Fe2ZrGe (space group Fm-3m)
functional: r2SCAN meta-GGA
imaginary part of the dielectric constant due to interband transitions at 3 eV: 19
imaginary part of the dielectric constant due to interband transitions at 5 eV: 12

BiZnInS4 (space group Imma)
functional: r2SCAN meta-GGA
mean atomic volume: 23.3 Å3/atom

Tl<sub>3</sub>Ce<sub>2</sub>PuS<sub>6</sub> (space group C2/m, #12)
functional: r²SCAN+rVV10 shifted to the HSE06 gap
zero-frequency electronic refractive index: 2.34
electronic part of the relative permittivity (ε<sub>el</sub>): 5.49
refractive index at 589 nm: 2.44
zero-frequency electronic birefringence Δn(0): 0.046
birefringence at a wavelength of 589 nm: 0.074
photon energy at which the direct absorption coefficient reaches 1 μm⁻¹: 2.71 eV

RbGdSeS (space group R3m, #160)
functional: r²SCAN+rVV10
magnetic moment per atom: 0.00 μB per atom

Sr<sub>2</sub>CoScPO<sub>3</sub> (space group P4/nmm, #129)
functional: r2SCAN meta-GGA
Sr 4d partial density of states at the Fermi level per eV per Sr atom: 0.054
Co 3d partial density of states at the Fermi level per eV per Co atom: 0.42
Sc 3d partial density of states at the Fermi level per eV per Sc atom: 0.009
P 3p partial density of states at the Fermi level per eV per P atom: 0.25
O 2p partial density of states at the Fermi level per eV per O atom: 0.004

Y<sub>5</sub>Al<sub>4</sub> (space group P2<sub>1</sub>/c, #14)
functional: r2SCAN meta-GGA
elastic stiffness constant C<sub>46</sub>: -9.5 GPa

ZrTa2Mn3 (space group P4/mmm)
functional: r2SCAN meta-GGA
absorption cross section per unit volume of a small sphere in water from 400 to 700 nm: 7.5 μm²/μm³
absorption cross section per unit volume of a small sphere in water from 700 to 1350 nm: 4.2 μm²/μm³

Cs2Pu3O6 (space group C2/m)
functional: HSE06 hybrid DFT
calculated minimum vertical gap between the valence and conduction bands: 0.26 eV

Cs<sub>2</sub>RbMg<sub>2</sub>Br<sub>7</sub> (space group I4/mmm, #139)
functional: r²SCAN+rVV10 shifted to the HSE06 gap
ordinary refractive index at 589 nm: 1.79
refractive index along the c axis at 589 nm: 1.80

BaLa<sub>7</sub>Mg<sub>5</sub>Nb<sub>3</sub>O<sub>24</sub> (space group P1, #1)
functional: HSE06 hybrid DFT
calculated E<sub>g</sub>: 4.71 eV

Ca<sub>3</sub>AgAu<sub>6</sub>Ge<sub>4</sub> (space group Imm2, #44)
functional: r2SCAN meta-GGA
mean atomic volume: 20.0 Å3/atom

MgTiNiRh (space group F-43m, #216)
functional: r2SCAN meta-GGA
real part ε<sub>1</sub> of the complex permittivity for 633 nm light: 4.6
ε<sub>2</sub> at 633 nm: 18